Calculated properties

With r²SCAN, we obtain for monoclinic Ni$_{4}$PdCo (Pm) a net magnetic moment of 0.88 μB per atom.

Calculations on MnFe4Co4Ni (P4mm) (+3% uniaxial strain along [110], other dimensions held) with GAM yield a net magnetic moment of 2.15 μB per atom.

With HSE, we obtain for trigonal AlNiTlF$_{6}$ (P312) ((0001) plane strained biaxially by +1.2%) a net magnetic moment of 0.22 μB per atom.

Calculations on NpPd2Si2 (I4/mmm) (+2.4% biaxial strain in the (110) plane) with r2SCAN-L (remark: not the ground state) yield a net magnetic moment of 0.77 μB per atom.

With rSCAN, we obtain for tetragonal GaAlMn$_{2}$N (P4/mmm) (using the Mn$_{2}$RuGaN cell parameters) a net magnetic moment of 1.07 μB per atom.

Calculations on CrCoNi6 (I4/mmm) with r²SCAN yield a net magnetic moment of 0.60 μB per atom.

Calculations on cubic RuCaSrBaO$_{6}$ (F$\bar{4}$3m) with HSE12s (remark: not the ground state) yield a net magnetic moment of 0.20 μB per atom.

Calculations on Ti3Pd2PtIn3 (P-62m) (+3.6% uniaxial strain along [0001], other dimensions held) with r²SCAN yield a net magnetic moment of 0.23 μB per atom.

With GGA-PBEsol, we obtain for VSnS3Se (Ima2) (+2% biaxial strain in the (001) plane, other dimensions held) a net magnetic moment of 0.14 μB per atom.

With WC, we obtain for rhombohedral Al$_{2}$Co$_{3}$Se$_{6}$ (R3) (all spins aligned parallel) a net magnetic moment of 0.44 μB per atom.

With GGA-PBEsol, we obtain for orthorhombic VGeO$_{4}$ (Pmmn) a net magnetic moment of 0.17 μB per atom.

Calculations on monoclinic PdMnSb$_{4}$ (P2/m) (two-up, two-down spin sequence) with GGA-PBEsol yield a net magnetic moment of 0.00 μB per atom.